Simulation summary

a slab model of the monoclinic HfO2 (001) surface (P21/c, free-standing, 3 cation layers) (bare) was studied in one-shot HSE06 on r²SCAN+rVV10 orbitals and geometries (remark: not checked against measurements; it may have no barrier to the lower form; only metastable; the k-mesh can miss a band edge), where its ionisation energy (face with the higher vacuum level) equals 8.16 eV, its ionisation energy (face with the lower vacuum level) equals 7.92 eV, its electron affinity (face with the higher vacuum level) equals 2.92 eV, its electron affinity (face with the lower vacuum level) equals 2.68 eV and its calculated band gap (counting any surface states) equals 5.24 eV.